formula  symmetry  case  method  remark  result
FrDySe2  R-3m  -  HSE06  4f levels left out  calculated energy band gap 2.5 eV
LiSrCu$_{7}$Mn$_{3}$Ge$_{4}$Se$_{16}$  #1  -  r2SCAN  -  bulk modulus B$_{0}$ 51 GPa
V$_{3}$WRe$_{5}$Al  #139  (102) face  r2SCAN  -  surface energy 3.6 J/m2
TiNi$_{6}$Pt$_{4}$ZnAl$_{8}$  #187  -  r2SCAN  -  net spin moment 0.0 Bohr magnetons per atom
Pr6Pt4Sn3  I4/mcm  -  r2SCAN  4f moments left out  net spin moment 0.0 Bohr magnetons per atom
RaAg$_{2}$SiSe$_{4}$  #23  -  DD-RSH-CAM with spin-orbit coupling  -  calculated DD-RSH-CAM minimum direct gap minus fundamental gap 0.22 eV
ordered LiMgSb$_{0.5}$As$_{0.5}$  #122  -  HSE06 with spin-orbit coupling  -  HSE06 direct–fundamental gap difference including SOC 0.00 eV; HSE06 band gap reduction due to spin-orbit coupling 0.15 eV
NbCoGa5  P4/mmm  -  BEEF-vdW  -  ΔH$_{f}$ -0.2 eV atom⁻¹
Be$_{2}$Cl$_{3}$F  #142  -  PBEsol  -  average surface energy of the equilibrium crystal shape 0.26 J/m2; particle flatness (Wulff model) 1; elongation of the equilibrium morphology 1; ECS sphericity 0.92; formation energy E$_{f}$ of 5 nm NPs -1.873 eV atom⁻¹
Hf$_{5}$Re$_{3}$Hg$_{3}$  #107  -  r2SCAN  -  crystal density 16.11 g/cm³; cohesive energy 5.36 eV atom⁻¹; total DOS at the Fermi energy 0.414 per eV per atom
LiSbO$_{3}$  #148  -  rev-vdW-DF2  -  net spin moment 0.0 Bohr magnetons per atom
Rb$_{2}$Zr$_{4}$O$_{3}$N$_{3}$  #156  -  r2SCAN  -  modulus of rigidity 78 GPa; modulus of elasticity 197 GPa
Na$_{3}$NbO$_{4}$  #13  -  HSE06  -  calculated minimum vertical gap between the valence and conduction bands 5.62 eV; calculated SOC-corrected band gap 5.55 eV
La3CSb  P63/mmc  (10-10) surface  r2SCAN  -  WF 3.0 eV
Co$_{5}$NiPt$_{2}$  #10  -  r2SCAN  -  ΔH$_{f}$ -0.1 eV atom⁻¹
Ni$_{2}$InRhO$_{6}$  #146  -  r2SCAN  -  max. atomic moment 1.31 μ_B; magnetization 0.23 T; absolute value of the spin polarization at E$_{F}$ 100 %; energy gain of the FM state over the most stable alternative spin configuration 46 meV per magnetic atom
Ti$_{13}$Si$_{3}$B$_{20}$  #187  -  r2SCAN  -  modulus of rigidity 211 GPa; modulus of elasticity 482 GPa
Ba4Sb2Te  I-42d  -  r2SCANh  -  calculated energy band gap 1.8 eV
HfFeCo  Imma  -  r2SCAN  -  crystal density 11.54 g/cm³; formation energy with respect to competing phases 49 meV/atom; cohesive energy 5.52 eV atom⁻¹; total DOS at the Fermi energy 0.62 per eV per atom
BiAlTeO$_{6}$  #149  -  r2SCAN  -  ΔH$_{f}$ -1.8 eV atom⁻¹
AuIn$_{3}$As$_{2}$Te$_{2}$  #115  -  r2SCAN  -  crystal density 6.36 g/cm³; formation energy with respect to competing phases 28 meV/atom; cohesive energy 2.95 eV atom⁻¹; total DOS at the Fermi energy 0.01 per eV per atom
Ag$_{2}$TeO$_{2}$F$_{4}$  #60  -  r2SCAN  -  ΔH$_{f}$ -1.4 eV atom⁻¹
KTaTe$_{2}$  #194  (10$\bar{1}$0) face  r2SCAN+rVV10  -  surface energy 0.5 J/m2
Cu$_{9}$Pb$_{2}$Sn$_{8}$  #164  -  r2SCAN  -  net spin moment 0.0 Bohr magnetons per atom
Sr$_{2}$MgCl$_{6}$  #147  -  a learned potential, on a structure that the potential relaxed and DFT didn't  -  volume of the MLFF-optimized structure without DFT optimization 23.16 Å3/atom; formation energy from a machine-learning potential on its own relaxed structure without DFT relaxation -2.629 eV atom⁻¹; energy relative to competing phases from a machine-learning potential, on a geometry optimized with the potential but not with DFT 45 meV/atom
Cr$_{5}$Si  #65  -  r2SCAN  -  ΔH$_{f}$ -0.1 eV atom⁻¹
Y$_{3}$ZrTiPt$_{3}$  #162  -  r2SCAN  -  crystal density 9.56 g/cm³; cohesive energy 5.97 eV atom⁻¹; total DOS at the Fermi energy 0.851 per eV per atom
La3ScO  Pm-3m  (100) surface  r2SCAN+rVV10  -  surface energy 1.1 J/m2
NaNi$_{2}$Te$_{3}$  #194  -  r2SCAN  -  calculated energy band gap 0.0 eV
Y2AlCr2F15  R-3c  -  HSE06  -  calculated minimum vertical gap between the valence and conduction bands 5.84 eV
Tm2RuAl  P4/mmm  -  r2SCAN  -  ΔH$_{f}$ -0.5 eV atom⁻¹
Rb$_{2}$ZnBeFeTe$_{4}$  #15  -  r2SCAN+rVV10  -  ΔH$_{f}$ -0.7 eV atom⁻¹